CePt2In7 (I4/mmm): theory against experiment

Band gap
- lab: 0 eV (a metal, no gap)
- calculated, r²SCAN: 0.00 eV